Crystal	Symmetry	System	Theory	Remark	Result
Mg6CrWN8	No. 8	-	DFT (r2SCAN)	-	mean atomic volume 11.9 Å3/atom
TiIr2RhAl4	No. 166	Ge(Al) center (8-fold site), 1 in 16	DFT-PBEsol	not the ground state	density of states within about 0.4 eV of the Fermi energy 0.551 states/eV per atom; net spin magnetisation per cell 0.000 μB; highest spin moment of any atom 0.000 μB